{"formula": "SiH3N(CH3)2/Si-terminated Mo3Si(110) with an Br precoverage of 7.4 nm⁻²", "case": "1.35 nm² cell", "xc": "rev-vdW-DF2", "length of the C–N bond in the adsorbed state [Å]": 1.46, "length of the N–Si bond in the adsorbed state [Å]": 1.74, "longest silicon-hydrogen bond length in the adsorbate [Å]": 1.50}
{"formula": "SiH3N(CH3)2 on CH3CH(CH3)O-covered C54 TiSi2(111) (Si-terminated, initially 4.4 CH3CH(CH3)O/nm²)", "case": "1.36 nm² cell", "xc": "rev-vdW-DF2", "remark": "the surface itself rearranges; the layer rearranges into a lower form than its reference; an adsorbed state may be short-lived; it may split as it lands; the search may have missed a lower arrangement of the layer", "length of the C–N bond in the adsorbed state [Å]": 1.46, "length of the N–Si bond in the adsorbed state [Å]": 1.73, "longest silicon-hydrogen bond length in the adsorbate [Å]": 1.50}